Computed values

## hydroxylated hexagonal La2O3(0001), with 10.0 OH per nm², Si atom (in C3H9Si; bonded to 3 C, and to O of the surface) of reacted SiMe3Cl (split into C3H9Si (on O) and Cl (on La)), coverage 0.83 per nm²
r2SCAN ΔSCF on r2SCAN+rVV10 geometries results
remark: not checked against measurements; one of several forms of this termination; the surface is metastable, as it has a lower form; other products may be lower
initial-state part of the Si 2p3/2 shift (relative to Si bonded to 3 C and Cl in gaseous SiMe3Cl): -1.64 eV